Simulation summary

surface step Ir(acac)3* → Ir(acac)2* + acac* on a slab of Ir(211) carrying 5.5 preadsorbed NH per nm², 1.82 nm² cell, acac: acetylacetonate by rev-vdW-DF2 (remark: the layer rearranges into a higher form than its reference, and a lower one may exist; the search may have missed a lower arrangement of the layer; DFT didn't follow the whole path) => Ir-O separation at the saddle point for the dissociating bond 2.74 Å, ν‡ (magnitude of the imaginary frequency, fixed slab) 91 cm^-1, total net Bader charge of the adsorbed species in the TS geometry -0.25 e, ZPE difference between transition state and initial state -0.09 eV